DFT results

At the r2SCAN level, the (01-12) surface of Sr3MoO6 (R-3) shows a γ_surf of 0.88 J/m².

At the r2SCAN+rVV10 level, the (121) surface of barium trisulfide (BaS3) (P21212, no. 18) shows a γ_surf of 0.45 J/m².

According to r2SCAN, the ZrGeSi(010) surface (Cmcm, no. 63) has a γ_surf of 1.32 J/m².

At the r2SCAN level, the Na2ZnNb(PO4)3(100) surface (Cc, no. 9) shows a γ_surf of 0.67 J/m².